[WC] MgAg2GeTe4 [I-42m], (100) face, film 12.7 angstroms in thickness: IP = 5.4 eV
[DFT (r2SCAN)] potassium indium bromide K3InBr4 [I4/mmm], (100) face, film 13.1 angstroms in thickness: surface energy γ = 0.1 J/m^2